[PET-OMAD-S (machine-learned potential)] MgCdTeSe in P4mm, no. 99, superlattice with a 2 + 2 repeat: ΔE_f = -0.67 eV/atom
[r²SCAN] SrAgBi in P6₃mc, no. 186: ΔE_f = -0.72 eV/atom
[GGA-PBEsol] Nb₄FeCu in P4/mbm, no. 127, superlattice with a 2 + 2 repeat: ΔE_f = -0.01 eV/atom
[GGA-PBEsol] MnNiAl₂ in P4/mmm, no. 123: ΔE_f = -0.47 eV/atom
[GGA-PBEsol] BaIrS2 in Cmcm: ΔE_f = -1.14 eV/atom
[vdW-DF3-opt2] CsAuHgSe₂ in Cmme, no. 67 (remark: doubtful: it includes the strain energy of another functional's geometry): ΔE_f = -0.52 eV/atom
[GGA-PBEsol] CoSnPb in P4/nbm, 2 + 2 superlattice: ΔE_f = 0.08 eV/atom
[r²SCAN] RuInSn in P4/mbm, no. 127, superlattice with a 1 + 1 repeat: ΔE_f = -0.12 eV/atom
[DFT-LDA] Bi₄TeSeS in R3m, no. 160, superlattice with a 1 + 1 repeat (remark: doubtful: it includes the strain energy of another functional's geometry): ΔE_f = -0.24 eV/atom
[GGA-PBEsol] Pb₃SnO in Pm3̄m, no. 221: ΔE_f = -0.32 eV/atom
[PBEsol+D3(BJ)] BaCdBiH in P4/nmm, no. 129: ΔE_f = -0.63 eV/atom
[DFT-LDA] L10 NiFe in P4/mmm: ΔE_f = -0.03 eV/atom